Computed values

Pt<sub>2</sub>YMg<sub>2</sub> (No. 139)
functional: MACE-MPA-0 (machine-learned potential)
remark: without LO-TO splitting
maximum zone-center phonon frequency (no LO-TO splitting): 341 cm^-1

rock salt scandium monoselenide
functional: GGA-PBEsol
remark: without LO-TO splitting
maximum zone-center phonon frequency (no LO-TO splitting): 246 cm^-1

ZnHg<sub>3</sub>CdSe<sub>5</sub> (No. 44), under an applied pressure of 8 GPa
functional: Stillinger-Weber (force field)
remark: without LO-TO splitting
maximum zone-center phonon frequency (no LO-TO splitting): 339 cm^-1

A15 PtCr<sub>3</sub> (No. 223), under an applied pressure of 3 GPa
functional: r²SCAN
remark: without LO-TO splitting
maximum zone-center phonon frequency (no LO-TO splitting): 262 cm^-1

Ge<sub>5</sub>Sn (No. 44)
functional: GGA-PBEsol
remark: without LO-TO splitting
maximum zone-center phonon frequency (no LO-TO splitting): 277 cm^-1

Sr<sub>2</sub>TeBr<sub>2</sub> (No. 166), ε_[0001] = +1.5%, uniaxial
functional: DFT-LDA
remark: without LO-TO splitting
maximum zone-center phonon frequency (no LO-TO splitting): 163 cm^-1

Cd<sub>4</sub>MgSe<sub>2</sub>Te<sub>3</sub> (No. 160), under an applied pressure of 6 GPa
functional: PET-OMat-S (machine-learned potential)
remark: without LO-TO splitting
maximum zone-center phonon frequency (no LO-TO splitting): 307 cm^-1

SnPb3STeSe2 (Pmm2), uniaxially strained by +2% along [100]
functional: PET-OMat-S (machine-learned potential)
remark: without LO-TO splitting
maximum zone-center phonon frequency (no LO-TO splitting): 176 cm^-1

BaBSe<sub>3</sub> (No. 1)
functional: r²SCAN
remark: without LO-TO splitting
maximum zone-center phonon frequency (no LO-TO splitting): 823 cm^-1

Mg2ScZrAu2In2 (P-4m2)
functional: GGA-PBEsol
remark: without LO-TO splitting
maximum zone-center phonon frequency (no LO-TO splitting): 252 cm^-1

NiZn2Si (I-4m2)
functional: r²SCAN
remark: without LO-TO splitting
maximum zone-center phonon frequency (no LO-TO splitting): 268 cm^-1

C54 titanium disilicide (No. 70), -2.4% equibiaxial strain in (001)
functional: HSE
remark: without LO-TO splitting
maximum zone-center phonon frequency (no LO-TO splitting): 451 cm^-1